Task: estimate the HSE06 result for a randomly mixed alloy of Hf0.5Ti0.5S3 (P2_1/m, no. 11).
Answer: calculated band-gap energy 1.47 eV